First-principles data

crystal  space group  case  theory  result
ReNbTe₄  P3m1, #156  under 6 GPa  DFT (LDA)  DOS within ~0.2 eV of EF 0.566 states/eV per atom
CoAu2CuSn4  P2/m  +0.75% uniaxial strain along [001]  DFT-r2SCAN  volume per atom 19.9 A^3/atom